Computed values

1. Ir5NiCo4 in R3m: r2SCAN formation energy from the elements 0.03 eV atom⁻¹
2. TiSi2O5 in C2/m: r2SCAN+U formation energy from the elements -2.90 eV atom⁻¹
3. Ta3AlN6 in I4_1/amd: r2SCAN formation energy from the elements -1.16 eV atom⁻¹
4. CrFeBeO4 in Pnma: r2SCAN+U formation energy from the elements -2.33 eV atom⁻¹
5. Nb5S2 in I4/mmm: r2SCAN+rVV10 formation energy from the elements -0.68 eV atom⁻¹
6. Ga3MnO6 in P-1: r2SCAN+U formation energy from the elements -2.12 eV atom⁻¹
7. Nb4Cr3Cu3 in P4/nmm: r2SCAN formation energy from the elements 0.07 eV atom⁻¹
8. YCo3Ti2N4 in P2/m: r2SCAN formation energy from the elements -0.99 eV atom⁻¹
9. Ga5W2 in P4/mbm, spin-paired calculation: r2SCAN formation energy from the elements 0.04 eV atom⁻¹
10. VRhS3 in R3c: r2SCAN+rVV10 formation energy from the elements -0.90 eV atom⁻¹
11. MgCoS2 in P21/c: r2SCAN+rVV10 formation energy from the elements -0.96 eV atom⁻¹
12. BiAlSe2F4 in P1: r2SCAN+rVV10 formation energy from the elements -2.42 eV atom⁻¹
13. BiFe in P4/nmm: r2SCAN+rVV10 formation energy from the elements 0.32 eV atom⁻¹
14. InRbGeCl6 in P2_1/c: r2SCAN formation energy from the elements -1.45 eV atom⁻¹
15. RuO(NO3)2 in C2/m: r2SCAN+rVV10 formation energy from the elements -0.51 eV atom⁻¹
16. K8MnGa4Al3O20H4 in P1: r2SCAN formation energy from the elements -2.04 eV atom⁻¹